Simulation summary

Sn(Se) in monoclinic As2Se3 (on the 4e site with 2 As neighbours at a mean 2.41 Å) was studied in r²SCAN+rVV10 with HSE06 band edges (remark: a charge may not be stable), where its (2-/1-) double acceptor level above the valence band equals 1.74 eV and its (2-/1-) double acceptor level below the conduction band equals 0.26 eV.